Y2IrSi in Amm2 (-1% [001] uniaxial strain) was studied in r2SCAN+SOC, where its near-Fermi-level density of states (DOS, window half-width ≈ 0.2 eV) equals 0.632 states/eV per atom, its average Fermi velocity equals 3.189 10⁵ m/s, its strain-induced change in total energy equals 0.395 meV per atom and its uniaxial tensile stress (negative in compression) equals -0.698 GPa.

Zr2AgAuZn2 in P-6m2 was studied in LDA, where its near-Fermi-level density of states (DOS, window half-width ≈ 0.2 eV) equals 0.589 states/eV per atom.